First-principles data

Formula  Symmetry  System  Method  Remark  Result
KTaO3 (potassium tantalum oxide)  Pm-3m, #221  cubic perovskite, uniaxial tension along [110], lateral stresses relaxed  r2SCAN  run without spin, though a magnetic state lies lower at the highest stress; past the first instability in r2SCAN  E_strain at tensile strain ε = 45% 1479.4 meV/atom
(0001)-oriented α-Al2O3 with a hydroxylated surface, 15.3 bridge-bonded OH per nm²  -  reaction O-H* + (O)2AlMe* → (O)3Al* + CH4 (later ligand exchange; following O-H* + AlMe3 → O-AlMe2* + CH4 and then O-H* + O-AlMe2* → (O)2AlMe* + CH4; the grafted Al is bonded to two O and one OH of the surface), in-plane supercell area 1.37 nm²  HSE06-D3(BJ)//r²SCAN+rVV10  r2SCAN+rVV10 missed its lab check on barriers  E_act 1.08 eV; backward barrier from the adsorbed products 1.14 eV
NiSi  Pnma  dissolved Sb, rich limits set by the pure elements or spontaneous vacancies, ignoring other compounds  PBEsol on r²SCAN geometries  not checked against measurements  Ni-rich equilibrium activation enthalpy of interstitial diffusion, with its most stable site as the zero of energy 5.83 eV; Si-rich equilibrium activation enthalpy of interstitial diffusion, with its most stable site as the zero of energy 4.64 eV
Si0.5Ge0.5(100)-(2×1) with one H on each dimer atom, then H replaced by F at 6.5 per nm²  -  recoil ejection of F from the surface, kick along the outward normal to the F atom, which has 1 F-Si bond to the surface and is outermost, 1.22 nm² cell at 0 K, one trajectory after a recoil of 4.745 eV, the departing fragment being the kicked atoms with any ligands that hung on them, less any that have broken away  r²SCAN molecular dynamics  may be off, as the trajectory didn't conserve energy well  highest inward force on the departing fragment 4.58 eV/Å; rise of the leaving fragment at the point of greatest force pulling it back 1.29 angstrom
unmodified nickel (111)  -  ordered monolayer of the phosphonic acid C7H9O3P (R-PO(OH)2 → RPO3H* + ½ H2, R = benzyl), molecular coverage 4.81 nm⁻², 2 per periodic cell  rev-vdW-DF2  -  average number of bonds formed with the substrate 2 per molecule; average O(molecule)–Ni(surface) bond distance 1.97 angstrom
CoSi2 (cobalt silicide)  Fm-3m, #225  decohesion at a (111) layer of niobium atoms substituting for cobalt, fluorite (C1) structure, 2.05 Nb atoms/nm², i.e. 1 per 4 primitive cells of the cleavage plane, no net charge in the cell, fracture between atomic planes separated by 1.53 Å, both surfaces terminated by Si  PBEsol on rescaled r²SCAN geometries  not checked against measurements  change in relaxed cleavage energy per niobium atom (energy of segregation from the crystal to the cleaved surface, negative means embrittlement) -1.13 eV; relaxed (W_sep − W_sep,pure)/W_sep,pure -10.8 %; relaxed W_sep (total for the two surfaces) 3.05 J/m²
As at the coincidence interface of Cu(111) with bcc Ta(110)  -  one solute atom per 0.78 nm², matched at 14:10 surface cells, rotated by 10.2°, Ta strained by 3.1% and -2.7%  RPBE  the same calculation in r2SCAN missed its lab check; an idealized interface, with no sites tried inside the Ta; the conductor would break within itself first  change in ideal work of separation per segregant atom, Rice-Wang thermodynamic model, segregant on the Ta fracture surface (negative if embrittling) -1.76 eV
oxygen vacancy with N added, close to the interface between Al2O3 and As-terminated In0.5Ga0.5As(001)  -  1.0 Å into the amorphous Al2O3 from interface 1, the upper (001) face of In0.5Ga0.5As terminated in arsenic, against Al2O3  HSE06  one site in one model; includes a wider rearrangement of the stack; not checked against measurements  defect passivation energy with a reservoir of N2 molecules and a mid-gap Fermi level in In0.5Ga0.5As (negative for an exothermic reaction) -1.13 eV; NH3-based passivation reaction energy with 3/2 H2 by-product (negative if exothermic), Fermi energy at mid-gap of In0.5Ga0.5As -0.02 eV
amorphous oxide with a metal composition of In:Ga:Zn = 1:1:4  -  O atom (neighbours Ga at 1.90 Å (which has 4 O), Ga at 1.93 Å (4 O), Zn at 2.04 Å (4 O), In at 2.33 Å (5 O); 3.16 Å from the defect) at an O vacancy (charge 0; the missing O was bonded to 2 In and 2 Zn; nearest metals In at 1.5 Å, Zn at 1.8 Å, Zn at 2.2 Å, Ga at 3.0 Å and In at 3.1 Å)  r²SCAN ΔSCF  not checked against measurements; a learned potential made the glass  O 1s core-level binding energy shift relative to the O average in the defect-free film 0.70 eV
Si  Fd-3m, #227  Pt_Si at the perfect screw dislocation, Burgers vector 1/2⟨110⟩, line along ⟨110⟩, core structure: glide set, reconstructed with a double period, one defect per 15.4 Å of line  r2SCAN  -  shortest interatomic distance to Pt at the core in charge state 0 2.35 angstrom; Löwdin charge on Pt at the dislocation core in charge state 0 0.31 e; separation between the most favourable binding site and the centre of the dislocation core in charge state 0 2.7 angstrom; Voronoi excess volume, before segregation, of its most favourable core site at charge 0 4.8 %
H2O2 adsorbed on bare Al(111)  -  coverage 0.91 per nm², reacted: split into OH2 (on Al) and O (on Al), 1 O-O and 1 O-H bonds opened and 1 O-H bond formed  vdW-DF2  -  shortest O-Al bond length between adsorbate and surface 1.86 angstrom
vacuum-separated Hf0.5Zr0.5O2 (011) slab containing 8 cation planes and constructed from the non-centrosymmetric orthorhombic structure (space group Pca2_1)  -  polar axis c, Hf and Zr in alternate planes, with 1 × (O added as a peroxide) on each face per 37 Å² cell, faces named by its polarization as cut  PBEsol on r²SCAN+rVV10 geometries  not checked against measurements  energy of the parent bulk crystal relative to the bulk monoclinic (P21/c) phase 55.2 meV per cation
aqueous cleavage of the Ge-Si bond of GeH-Si at a corner of a ten-atom cage cut from silicon and capped with H, as on a (111) face, with Si elsewhere (a cluster model of SiGe) by OH⁻  -  1 M etchant, +3 explicit H2O, direct reaction, no adduct formed  r²SCAN-D4/SMD//B3LYP-D4  this method missed its lab check; the change with temperature is unreliable; ωB97M-V's barriers for Ge and SiGe are far above those from measured etch rates  log₁₀(k_TST/s⁻¹) per bond (80 °C, [etchant] = 1 M) -6.1
Ir(111) (clean surface)  -  surface Ir atom (bonded to 9 Ir, and to Cl and Mo of the adsorbate; 0.1 Å above the adsorbate-free surface's top heavy atom) beside the adsorbed product of the step MoO2Cl2 → MoOCl2* + O*, coverage = 0.98/nm2  r²SCAN+rVV10  the product may have lower forms  min. Ir-Ir bond distance 2.66 angstrom; longest Ir–Ir bond 2.82 angstrom; Ir–Cl(ads) bond length 2.50 angstrom; Ir–Mo(ads) bond length 2.73 angstrom
Au-Al compound AuAl  P21/m, #11  O at a vacancy of Au near Au on Al's site, replacing one 2e Al atom whose nearest neighbor is Au at 2.61 Å, cell with β = 92°  RPBE  not checked against measurements; may depend on the cell's size  formation energy relative to that of interstitial O next to a vacancy of Al, vacancy on the 2e Al site whose nearest neighbor is Au at 2.61 Å -1.16 eV
Ge dangling bond back-bonded to three O atoms near the GeO2/Ge(110) interface  -  2.0 Å into the amorphous GeO2 from interface 2, total charge 0, reaction: Ge• + H2 → Ge-H + H  RPBE  one path at one site in one model; an end point may not be fully relaxed; not checked against measurements  energy barrier from the initial state to the transition state 1.53 eV
substitutional As at a Si dangling-bond site back-bonded to three N atoms near the SiO2/Si3N4 interface  -  6.8 Å into the a-Si3N4 from interface 1  HSE06  one site in one model; shallow levels aren't counted  q(E_F = E_VBM), a-Si3N4 2 e; stable charge state at the CBM of amorphous Si3N4 -2 e
monoclinic ZrO2  -  defect pair of Al substituting for Zr and Ta substituting for Zr, charge +1, spin 1/2, about C1 symmetry, nucleus: Zr with 7 O at 2.04 to 2.31 Å, 2.31 Å from the atom with the most spin  DD-PBE0 on HSE06 geometries  a lower, rearranged state exists; the isotropic part lacks core polarization  ⁹¹Zr dipolar hyperfine term T (A∥ = a_iso + 2T) 0.57 MHz
antimony-doped diamond (Fd-3m, 1.56% of C sites substituted, 2.8×10²¹ cm⁻³)  -  periodically repeated neutral dopants, lattice constants fixed at the undoped r2SCAN values, no SOC  TASK on r²SCAN geometries  not checked against measurements  Fermi level position above the conduction band edge of the undoped host in the rigid-band approximation (RBA) at the same electron count 0.440 eV; N(E_F) of the undoped host with rigid bands filled to the same electron concentration 1e+22 per eV per cm³
the reaction CNH2* → NH2* + C* on Sc/Si-terminated ScSi(010) (axes c < a < b)  -  -  optB88-vdW//rev-vdW-DF2  the same calculation in rev-vdW-DF2 missed its lab check  reaction barrier measured from the adsorbed reactant 0.78 eV
amorphous oxide with a metal composition of In:Ga:Zn = 3:2:1  -  Ga atom (bonded to 5 O; 3.29 Å from the defect) at an O vacancy holding two H (charge 0; as two H on metals; the missing O was bonded to 3 In and 1 Ga; nearest metals In at 2.1 Å, Ga at 2.2 Å, In at 2.4 Å, In at 2.4 Å and Ga at 3.7 Å)  r2SCAN  such values missed their lab check; a learned potential made the glass  ⁷¹Ga NMR quadrupolar coupling parameter C_Q -29.5 MHz; asymmetry η_Q of the quadrupole coupling tensor 0.47
amorphous oxide with a metal composition of In:Ga:Zn = 2:1:1  -  O atom (bonded to 1 In and 2 Zn; 2.63 Å from the defect) at an O vacancy (charge 0; the missing O was bonded to 3 In and 1 Zn; nearest metals Zn at 1.5 Å, In at 2.1 Å, In at 2.1 Å, In at 2.6 Å and In at 3.5 Å)  HSE06 on r²SCAN geometries  such values missed their lab check; a learned potential made the glass; it may ionize in a larger cell  ¹⁷O quadrupole coupling constant (C_Q) 3.56 MHz
product complex of the vapor-phase ligand redistribution HfI4 + GeH4 → HfHI3 + GeH3I  -  multiplicity = 1  PBE0-D3(BJ)//ωB97X-D3(BJ)  not checked against measurements  enthalpy relative to the separated reactants at 298 K 84.0 kJ/mol
free monolayer of h-BN  -  one impact of a neutral 50 eV Ar atom, incident along the normal, aimed at a point 0.1 Å from the highest B atom, on a line that passes 0.10 Å from B at the top and 1.38 Å from N at the top, slab at 0 K, at the moment of the greatest force on the projectile  r²SCAN molecular dynamics  one trajectory, not a mean  F_net on the projectile 66.4 eV/Å; projectile–nearest B distance 1.22 angstrom; projectile depth coordinate measured from the host's highest atom (positive into the solid) -1.04 angstrom; kinetic energy carried by the projectile 21.35 eV